Calculated properties

According to CCSD(T)//ωB97X-D3(BJ), the gas-phase electron-impact dissociative ionization e + TiCl4(PH3) → TiCl3(PH3)⁺ + Cl + 2e (remark: not checked against measurements; some of this molecule's thresholds have a large triples correction) has a thermodynamic threshold (T = 0 K) of 10.75 eV.
At the rev-vdW-DF2 level, an ordered monolayer of the alkyne C8H6 (R-C≡CH → RCC* + ½ H2, R = phenyl) on bare Ta(110) surface (remark: this kind of calculation missed its lab check) shows a molecular areal density of lowest energy per molecule (candidates 3.72, 4.35 and 5.21) of 3.72 molecules/nm².